compound, system, functional, remark, result
"aniline adsorbed on GaN(10-10), with one NH2 on each top Ga and one H on each top N", "coverage 1.01 per nm², intact", r²SCAN+rVV10, -, surface preparation energy (distortion to the adsorption geometry) 0.09 eV; adsorbate contribution to the deformation energy 0.01 eV; interaction energy between the deformed adsorbate and the deformed surface -0.82 eV; nonlocal correlation contribution to the adsorption energy (dispersion) -0.33 eV
fluorinated anatase TiO2 (101) slab with 10.3 F atoms per square nanometre, "reaction Ti(NH3)* + 4 F* → Ti vacancy + TiF4(NH3)(g) at a top Ti atom (originally bonded to 4 O and 2 F), 1.16 nm² cell", HSE06-D3(BJ)//r²SCAN+rVV10, not checked against measurements, etch product desorption energy 3.45 eV
"amorphous multicomponent oxide with In, Ga and Zn cations in a mole ratio of 1:2:1", "O atom (bonded to 3 Ga; 3.77 Å from the defect) at an O vacancy with two H 2.2 and 4.7 Å away (charge +2; as one H on metal and a hydroxyl; the missing O was bonded to 2 In, 1 Ga and 1 Zn; the metals nearest to the vacant site are Zn at 2.0 Å, Ga at 2.1 Å, In at 2.5 Å, In at 2.9 Å and Ga at 3.2 Å)", LAK on r²SCAN geometries, such values missed their lab check; a learned potential made the glass, ¹⁷O quadrupole coupling C_Q (eQV_zz/h) 4.67 MHz
"amorphous Si3N4 bearing NH2 and NH, reconstructed and then loaded with 5.2 HF per square nanometre", "recoil ejection of SiF(NH2)2 from the surface, kick along the outward normal to the group SiF(NH2)2 as a whole, which has 1 Si-N bond to the surface and whose Si lies 1.87 Å below the highest atom, 1.16 nm² cell at 0 K", r2SCAN, a learned potential made the glass, mean partial charge from Bader analysis on the nitrogen attached to it before momentum transfer -2.01 e
reaction Ni(CH3CH(CH2)CH3)Cl* + H* → NiCl* + CH3CH(CH3)CH3* on Al-terminated NiAl(100), -, harmonic transition-state theory on RPBE//rev-vdW-DF2, -, "log10 k_fwd (s⁻¹ per site, unit coverages) at 200 °C 5.0; log10 k_fwd (s⁻¹ per site, unit coverages) at 300 °C 6.5; log10 k_fwd (s⁻¹ per site, unit coverages) at 400 °C 7.6; log10(k_rev/s⁻¹) at 300 °C, per site at unit coverages 5.5"
amorphous GeSe2 network, "reaction Ge-Se + H2S → Ge-SH + H-Se of one molecule with one Ge-Se bond, at one 2.44 Å bond picked for a low transition state, with the attacked Ge bonded to 2 Se, and the leaving Se to 2 Ge at an angle of 94° to the bond", r²SCAN on r²SCAN+rVV10 geometries, "barely checked against measurements; a learned potential made the glass; probably about 0.2 eV too low, to judge by coupled cluster on molecules; the attacked bond doesn't fully break", E(TS) − E(free molecule) − E(empty glass) 0.70 eV; reaction barrier measured from the molecule's most stable state beside the bond 0.50 eV
"amorphous multicomponent oxide with In, Ga and Zn cations in a mole ratio of 1:4:1", "Ga atom (bonded to 5 O; 3.01 Å from the defect) at an O vacancy holding two H (charge 0; as two H on metals; the missing O was bonded to 3 Ga and 1 Zn; nearest metals Ga at 1.7 Å, Ga at 2.0 Å, Ga at 2.4 Å, Zn at 2.7 Å and Ga at 3.5 Å)", HSE06 on r²SCAN geometries, such values missed their lab check; a learned potential made the glass, nuclear quadrupole coupling constant C_Q of ⁷¹Ga 12.7 MHz
an extra Mo atom in amorphous La2Si2O7, "charge +4, mean over cells' lowest sites", r2SCAN, this method missed its lab check; a learned potential made the glass, distance from Mo to its nearest neighbor 1.79 Å